Calculated properties

r²SCAN+rVV10 run on fluorinated monoclinic HfO2(001), with 7.6 bridging F per nm², surface Hf atom (bonded to 4 O and 2 F, and to O of the adsorbate; 1.0 Å below the adsorbate-free surface's top heavy atom) beside intact adsorbed RuO4, coverage 0.95 per nm² (remark: one of several forms of this termination; the surface is metastable, as it has a lower form) finished: shortest bond length Hf-O = 1.94 Å, longest bond length Hf-O = 2.22 Å, shortest bond length Hf-F = 2.10 Å, longest bond length Hf-F = 2.16 Å, bond length Hf-O (to the adsorbate) = 2.30 Å